At the LAK ΔSCF on r2SCAN geometries level, the nearest metal to an H on metal at an O vacancy holding one H (charge +1) in amorphous 2:1:1 indium-gallium-zinc oxide (remark: not checked against measurements; a learned potential made the glass; some sites include a lasting rearrangement of the glass) shows a scatter (1σ) of the core-level In 3d binding-energy shift (over 9 sites where that is In) of 0.22 eV and a scatter (1σ) of the core-level Zn 2p binding-energy shift (over 7 sites where that is Zn) of 0.24 eV.